We ran RPBE on rescaled r²SCAN geometries on H at a vacancy trap site in Pt (Fm-3m) (nearest neighbors of H: 3 Pt) (remark: run without spin, though r2SCAN would give the crystal moments) and found that its vacancy trapping energy of interstitial hydrogen neglecting zero-point energy (positive when trapping is favorable) is 0.50 eV and its H–vacancy binding energy (relative to interstitial H, positive for attraction, with r2SCAN ZPE correction) is 0.51 eV. When RuF5 adsorbed on Ru/Si-terminated CsCl-type RuSi(110) is calculated with optB88-vdW//rev-vdW-DF2 (remark: the same calculation in rev-vdW-DF2 missed its lab check on binding energies; some starts fell apart, so it may be short-lived), the harmonic Gibbs free energy of adsorption at 10 Pa and 200 °C is -3.46 eV, the harmonic Gibbs free energy of adsorption at 10 Pa and 300 °C is -3.21 eV and the harmonic Gibbs free energy of adsorption at 10 Pa and 400 °C is -2.97 eV. When CaNi2Ge2 (I4/mmm) (r2SCAN structure) is calculated with HSE06 hybrid DFT, the Sharvin conductance per unit area through the (001) plane is 0.671 ×10¹⁵ S/m², the Sharvin conductance per unit area through the (100) plane is 0.800 ×10¹⁵ S/m², the Sharvin conductance per unit area through the (110) plane is 0.775 ×10¹⁵ S/m², the Sharvin conductance per unit area through the (101) plane is 0.806 ×10¹⁵ S/m² and the Sharvin conductance per unit area through the (111) plane is 0.784 ×10¹⁵ S/m². When a shorted capacitor of polar (Pca21) Hf0.5Zr0.5O2 (001) between NbN(110) electrodes (8 cation planes thick, ordered alloy, rock-salt NbN strained to fit the film, abrupt single-domain model, polarization counted from cubic fluorite, at the interface that the polarization points toward) is calculated with r²SCAN+rVV10 (remark: not checked against measurements; the film reconstructed here), the height of the first electrode layer above the film's outermost cations is 2.18 Å, the vertical buckling in the electrode's terminating layer at the interface is 0.53 Å, the areal charge density σ of the nearer electrode half from Bader analysis is 0.30 e/nm², the average Bader charge per O atom in the film's outermost O layer is -1.34 e and the height of the film's outermost O atom relative to its last cation plane is 0.96 Å. When a free-standing 0.45 nm thick (112) film of TaAs (I41md) (4 atomic layers, unlike faces with the top one Ta-terminated, 300 K, current along [1-10]) is calculated with RPBE on rescaled r²SCAN geometries (remark: not checked against measurements; gapped, so only thermal carriers conduct and the value is very unsure), the ballistic Landauer conductance per width is 0.129 G₀/nm, the ballistic conductance per unit cross-sectional area is 0.0219 ×10¹⁵ S/m², the ratio of ballistic conductance per cross-sectional area to that of the bulk is 0.504 and the conductivity ratio σ/σ_bulk assuming equal, constant relaxation times is 0.209. When a short-circuited Rh(001)/BaTiO3(001)/Rh(001) capacitor with a tetragonal P4mm film (single-domain slab of 16 cation layers, bottom plane TiO2, top plane BaO, fcc Rh constrained to the slab's in-plane lattice, abrupt contacts, initially downward polarization spontaneously reversed to upward) is calculated with PBEsol on r²SCAN+rVV10 geometries (remark: the same calculation in HSE06 missed its lab check), the conduction-band offset from the electrode Fermi level (P away from the interface) is 0.35 eV, the Schottky barrier for electrons ΦBn (P toward the contact) is 0.63 eV, the hole barrier Φh at the interface with negative bound polarization charge is 1.49 eV and the hole barrier height for polarization directed toward the interface is 1.20 eV. When the etch step (*O)3ZrF + HF(g) + H2O(g) → (*O)2ZrF2···*OH + H2O(g) (HF adding across the Zr-O back bond, with H2O as the proton's relay; Zr in place of the reacting Si atom) on SiO2(101) surface in the α-cristobalite phase with a silanol number of 4.9 OH/nm² (single silanols) (in-plane cell area of 1.63 nm²) is calculated with RPBE//r²SCAN+rVV10 (remark: not checked against measurements), the ΔE (separated reactants → separated products) is -0.50 eV, the reaction energy ΔE at the most favourable site found (isolated reactants to isolated products) is -0.92 eV and the reaction energy from separated reactants to adsorbed products is -0.99 eV. When Zn-Si co-doped wurtzite Al0.75Sc0.25N with 8.33% Zn and 8.33% Si on the cation sites (zero pressure, one Al28Sc12Si4Zn4N48 SQS) is calculated with r²SCAN+rVV10 (remark: not checked against measurements), the lattice parameter a is 3.217 Å and the cell length c is 5.005 Å. When interstitial Mg in zinc-blende GaP (F-43m) (charge +2, no free-carrier scattering, 1e20 defects/cm³) is calculated with PBEsol (partly with r²SCAN force constants) + T-matrix and Boltzmann transport (remark: the same calculation in r2SCAN missed its lab check on dopants that give free carriers; the defect's scattering is probably a little low), the κL at 200 K is 79.8 W/(m·K), the κL at 400 K is 40.9 W/(m·K) and the κL at 600 K is 27.4 W/(m·K). We ran r²SCAN ΔSCF on an In atom (neighbours O at 2.05, 2.07, 2.18, 2.19 and 2.23 Å; nearest metal In at 3.14 Å; 2.35 Å from the defect) at an O vacancy (charge +2; the missing O was bonded to 3 In; nearest metals In at 2.3 Å, In at 2.4 Å, In at 3.0 Å, Ga at 3.5 Å and In at 3.6 Å) in amorphous InGaZnO4 of low density (5.53 g/cm³) (remark: not checked against measurements; a learned potential made the glass; includes a lasting rearrangement of the glass; without the cell's charged background, about 0.2 eV higher per unit of positive charge) and found that its indium 3d core-level binding energy minus its mean value in the film without defects is 0.12 eV. We ran transition-state theory on CCSD(T)//PBE0-D3(BJ) on the gas-phase reaction Pt(MeCp)Me3 + H2O → PtMe3(OH) + MeCpH (remark: not checked against measurements; the saddle lies below the separated products; a structure keeps a stray imaginary mode; the barrier from the reactants' complex may be much higher) and found that its log10 of the rate per molecule in s⁻¹ at a co-reactant partial pressure of 100 Pa and 200 °C is -9.7, its log10 of the rate per molecule in s⁻¹ at a co-reactant partial pressure of 100 Pa and 300 °C is -7.7 and its log10 of the rate per molecule in s⁻¹ at a co-reactant partial pressure of 100 Pa and 400 °C is -6.2. When the reaction Ru(PhEt)(chd)(g) + 14 HCOOH(g) → Ru(s) + 28 CO(g) + 23 H2(g) (PhEt: ethylbenzene, chd: 1,3-cyclohexadiene) is calculated with rev-vdW-DF2 (remark: this method missed its lab check, putting depositions too far uphill), the electronic energy of reaction is 34.65 eV, the reaction free energy ΔG(T = 200 °C, pi = 1 bar for each gas) is 4.64 eV, the reaction free energy ΔG(T = 300 °C, pi = 1 bar for each gas) is -0.36 eV and the reaction free energy ΔG(T = 400 °C, pi = 1 bar for each gas) is -5.39 eV. When SiHOC(CH3)(CHC(CH3)(O))* → SiOC(CH3)(CHC(CH3)(O))* + H* on Co/Si-terminated CoSi(100) is calculated with RPBE//rev-vdW-DF2 (remark: not checked against measurements), the ΔEr (each adsorbed species calculated separately) is 0.18 eV. When *SiHCl2 → *SiCl2 + *H on the Si/Ti-terminated Ti5Si3(0001) facet is calculated with r²SCAN+rVV10//rev-vdW-DF2 (remark: the same calculation in rev-vdW-DF2 missed its lab check; run without spin, with rev-vdW-DF2's change with spin added; the program warned about an electronic state), the forward barrier Ea,fwd, referenced to the adsorbed reactant is 0.44 eV. When an unsupported 8-cation-layer (101) slab cleaved from ferroelectric o-ZrO2 (Pca21) (polar c axis, coverage of 3 HCl per 37 Å² on each face) is calculated with r²SCAN+rVV10 (remark: not checked against measurements; includes the effect of the field from its faces' net charge; it may have no barrier to the lower form; only metastable), the surface excess energy per unit area relative to the parent crystal and gaseous HCl at 0 K, averaged over both sides is 0.032 J m-2, the relative energy (references: bulk monoclinic P21/c and free HCl, 0 K) is 44.1 meV per cation, the integral adsorption energy per HCl, starting from the uncovered film (negative for exothermic uptake) is -1.628 eV and the relative energy (vs. this slab's lowest-energy structure found) is 93 meV per cation. When oxygen vacancy near the a-SiO2/a-InGaZnO4 interface (a-InGaZnO4 side, 4.2 Å from interface 1, local coordination 1 Ga + 2 In) is calculated with r2SCAN meta-GGA (remark: one site in one model; one charge is only metastable; the glass itself may hold the carrier; a nearby site is lower; a lower state of another sort isn't counted; a lower structure may be missing; the same calculation in HSE06 missed its lab check), the defect level (+2/+1) above EV of a-InGaZnO4 is 1.87 eV.